AlN, complex formed by a gallium substitutional on aluminum and a hafnium substitutional on aluminum, charge 0, spin 1/2, about C1 symmetry, nucleus: Al with 4 N at 1.87 to 1.90 Å, 5.34 Å from the atom with the most spin by PBEsol on HSE06 geometries => e²qQ/h of ²⁷Al 2.15 MHz, spin-up minus spin-down electron count in the atom's Voronoi cell 0.009 electrons
gaseous PbMe, name: methyllead by G0W0@ωB97X-D3(BJ)//ωB97X-D3(BJ) (remark: not checked against measurements) => negative of the energy of occupied level 7 relative to vacuum, counted from the highest, degenerate levels grouped 21.7 eV
the reaction Ru(C2H5)Cp(CO)2* → RuCp(CO)2* + C2H5* on Ru(10-15) by harmonic transition-state theory on rev-vdW-DF2 (remark: this method missed its lab check on barriers; an adsorbate's ring lies on the surface, and has nearly left its metal) => log10 of the site-normalized backward rate constant in s⁻¹ at unit coverages, 300 °C -14.0
gas-phase dissociation LaCp2Br → LaCpBr + Cp by B2GP-PLYP-D3(BJ)//ωB97X-D3(BJ) (remark: not checked against measurements) => 0 K bond dissociation energy 4.60 eV
wz-GaN:Be,Ti with 16.7% Be and 16.7% Ti as percentages of all cation sites, relaxed lattice parameters and positions (zero stress), one Ga32Be8Ti8N48 SQS, no configurational averaging by HSE06 on r2SCAN+rVV10 geometries (remark: this method missed its lab check) => calculated energy gap (counting any defect levels) 2.82 eV
[Hg(C5H7O2)(OH)](aq), linear, singlet, ligand bound by 1 C; ligand, in any protonation state: acetylacetonate by ωB97M-V/SMD//B3LYP-D4 with no outer waters => intrinsic atomic orbital (IAO) charge of the Hg atom 1.25 e, intrinsic atomic orbital charge on the acetylacetonate ligand -0.57 e, sum of IAO atomic charges over the OH ligand -0.69 e, intrinsic atomic orbital (IAO) charge of the most positive hydrogen 0.393 e
aqueous conversion of [La(C6H4O2)2(H2O)5]⁻ (distorted capped square antiprismatic, singlet, ligand bound by 4 phenolic O) to [La(C6H4O2)2(H2O)3]⁻ (capped octahedral, singlet, ligand bound by 4 phenolic O), balanced by liquid water; ligand, in any protonation state: catecholate by PBE0-D3(BJ)/SMD//B3LYP-D4 with no outer waters (remark: not checked against measurements) => standard-state Gibbs free energy change (25 °C) -9.6 kJ mol⁻¹
near-interfacial V_N in an amorphous Al2O3/Si3N4 bilayer, both layers amorphous, at a depth of 3.1 Å in amorphous Si3N4 from interface 2, 3-fold coordinated by Si by DFT-r2SCAN (remark: one site in one model; one charge is only metastable; the glass itself may hold the carrier; the carrier is trapped on other atoms nearby; not converged with the cell's size; the same calculation in HSE06 missed its lab check) => (+2/+1) charge transition level above the a-Si3N4 VBM -0.56 eV
4H-SiC (P63mc), Sc on Si's site next to interstitial C, on the quasi-cubic site of Si, net spin 1 μB at charge 0 and 0 μB at charge -1, in a metastable form at charge -1 by DFT-HSE06 (remark: such values missed their lab check) => Franck–Condon shift dFC in charge state 0, from the geometry of charge state -1 0.57 eV, dimensionless Huang–Rhys coupling constant S for the defect relaxing in charge state 0 from its charge -1 geometry 9.3, effective phonon frequency ħΩ for charge state 0 in the 0/-1 configuration coordinate diagram 57 meV, Franck–Condon shift dFC in charge state -1, from the geometry of charge state 0 0.57 eV, dimensionless Huang–Rhys coupling constant S for the defect relaxing in charge state -1 from its charge 0 geometry 8.8, effective phonon frequency ħΩ for charge state -1 in the 0/-1 configuration coordinate diagram 59 meV
monoclinic HfO2, complex formed by a carbon substitutional on oxygen and a strontium substitutional on hafnium, charge -1, spin 1/2, on the O site with 3 Hf at a mean 2.08 Å, about C1 symmetry, nucleus: Hf with 7 O at 2.04 to 2.23 Å, 3.11 Å from the atom with the most spin by r2SCAN on HSE06 geometries (remark: the isotropic part lacks core polarization) => isotropic hyperfine coupling constant of ¹⁷⁷Hf 23.9 MHz, ¹⁷⁷Hf anisotropic hyperfine parameter b (A∥ = a + 2b) 1.58 MHz
Mo–O bond cleavage in MoO2(OH)-OMoO2OH (a cluster model of MoO3) by HF2⁻ in aqueous solution, 1 supplementary explicit water, [etchant] 1 mol/L, the new group coordinating to the metal as the first step by ωB97M-V/SMD//B3LYP-D4 (remark: this method missed its lab check; the change with temperature is unreliable; the metal has fewer neighbors than in many solids, so may react far more easily than its film; the metal may hold too few waters; with so few waters the barrier may be far off; ωB97M-V's barriers on metals are below measured ones; forms with a further bridge, which can be much lower, were left out) => free energy of activation ΔG_act (80 °C, max. rise from reactants or any prior minimum) 33.5 kJ mol⁻¹, log10 of the Eyring rate constant per bond (s⁻¹) at 80 °C and 1 M etchant 7.9
wurtzite GaN (P63mc), Si on Ga's site next to Zn on Ga's site, charge 0, C1 symmetry, local vibrational mode: the 8th highest of 8, in a phonon gap by DFT-r2SCAN (remark: its lab check passed, but had no case like this) => isotopic shift Δν in the harmonic approximation (³⁰Si relative to ²⁸Si at the Si atom of the defect) -4.9 cm⁻¹
gas-phase protolysis Pt(CH3)(cod)Cl + HCl → Pt(cod)Cl2 + CH4, cod: 1,5-cyclooctadiene by ωB97X-D3(BJ) => singlet TS entropy relative to isolated reactants (T = 298 K, p = 1 bar) -153.8 J/(mol K), vibrational zero-point component of Δ‡H on the singlet PES referenced to the separated reactants 1.4 kJ mol⁻¹
SiF3I* → SiF2I* + F* on the Si-terminated Mo5Si3(110) surface by RPBE//rev-vdW-DF2 (remark: the saddle is mainly another motion than the bond's breaking; the reactant is unbound in this method, so this means little) => activation energy from the adsorbed reactant 1.05 eV
surface of amorphous InGaZnO4, initially bare, where 3.4 O per nm² are each replaced by 2 F, recoil ejection of ZnF from the surface, kick along the outward normal to the group ZnF as a whole with ligands that it shared with its neighbours, which has 2 Zn-O, 2 Zn-F and 1 F-Ga bonds to the surface and whose Zn lies 1.20 Å below the highest atom, 1.16 nm² cell at 0 K by PBEsol on r2SCAN geometries (remark: not checked against measurements; a learned potential made the glass) => energy cost of removing a neutral ZnF group with both fragment and surface held rigid 8.24 eV
hafnon (HfO4Si), vanadium substitutional on hafnium, lowest formation energy configuration for each q by DFT-HSE06 (remark: the supercell may bias an open shell's anisotropy; not checked against measurements) => formation energy shift per percent of tensile biaxial (001) strain, q = -2, at EF = EV -44 meV/%, dE_f/dε for uniaxial stress ∥ [100] (ε > 0 in tension, q = -2, EF = E_VBM, min. over orientations) -27 meV/%, formation energy change per unit tensile strain under [100] uniaxial stress, highest value over orientations, q = -2, EF at the valence band maximum -16 meV/%